Formula & Space group & System & Theory & Result \\
\hline
NbNi2In & P4/mmm & - & PET-OMat-S (machine-learned potential) & lowest optical phonon at the zone centre (negative if imaginary) 94.37 cm⁻¹ \\
rutile tin dioxide & - & +2% equibiaxial strain in (110) & rigid-ion Morse (force field) & lowest optical phonon at the zone centre (negative if imaginary) 166.2 cm⁻¹ \\
La2YAl3O9 & Cmmm & - & MACE-MPA-0 (machine-learned potential) & lowest optical phonon at the zone centre (negative if imaginary) -79.45 cm⁻¹ \\
IrRhAl2 & P4/mmm & +1% biaxial strain in the (001) plane & DFT (LDA) & lowest optical phonon at the zone centre (negative if imaginary) 123.5 cm⁻¹ \\
HfZr4VN6 & Pm & - & MACE-MPA-0 (machine-learned potential) & lowest optical phonon at the zone centre (negative if imaginary) 81.31 cm⁻¹ \\
cubic CaNb₂O₆ (calcium metaniobate) & Fm3̄m, #225 & - & SevenNet-0 (machine-learned potential) & lowest optical phonon at the zone centre (negative if imaginary) -179.5 cm⁻¹ \\
trigonal Cd₂SeTe & P3m1, #156 & - & Stillinger-Weber (force field) & lowest optical phonon at the zone centre (negative if imaginary) 62.57 cm⁻¹ \\
trigonal ScGaN₂ & P3m1, #156 & - & DFT-PBEsol & lowest optical phonon at the zone centre (negative if imaginary) 93.47 cm⁻¹; mean electronic relative permittivity 6.511; long-wavelength refractive index (mean over directions) 2.552; birefringence (extraordinary less ordinary index) -0.005 \\
monoclinic Y₄Sc₃AlN₈ & P2/m, #10 & - & PET-OMat-S (machine-learned potential) & lowest optical phonon at the zone centre (negative if imaginary) -53.75 cm⁻¹ \\
Ti3Zr3C4 & P3m1 & - & MACE-MPA-0 (machine-learned potential) & lowest optical phonon at the zone centre (negative if imaginary) -43.24 cm⁻¹ \\
yttrium hafnate pyrochlore & - & - & DFT-PBEsol & lowest optical phonon at the zone centre (negative if imaginary) 47.58 cm⁻¹ \\
tetragonal PbZrO₂Se & P4/mmm, #123 & at 2.5 GPa & DFT-PBE & lowest optical phonon at the zone centre (negative if imaginary) -145.3 cm⁻¹ \\
KBiS2 & R-3m & - & DFT (r2SCAN) & lowest optical phonon at the zone centre (negative if imaginary) 61.10 cm⁻¹ \\
orthorhombic Fe₂RhCo & Cmmm, #65 & - & MACE-MPA-0 (machine-learned potential) & lowest optical phonon at the zone centre (negative if imaginary) 126.4 cm⁻¹ \\
β-Sn3N4 & P63/m & - & WC & lowest optical phonon at the zone centre (negative if imaginary) -94.20 cm⁻¹ \\
tetragonal ZrHfO₄ & P4̄m2, #115 & at 6 GPa & DFT-PBE & lowest optical phonon at the zone centre (negative if imaginary) 98.29 cm⁻¹ \\